Calculated properties

the gas-phase reaction Zn(vinyl)2 → Zn(vinyl) + vinyl
functional: a collision-limit estimate on ωB97M(2)//PBE0-D3(BJ)
remark: not checked against measurements
log₁₀ of the upper-bound high-pressure-limit rate coefficient in s⁻¹ at 200 °C: -19.7
log₁₀ of the upper-bound high-pressure-limit rate coefficient in s⁻¹ at 300 °C: -12.9
log₁₀ of the upper-bound high-pressure-limit rate coefficient in s⁻¹ at 400 °C: -8.2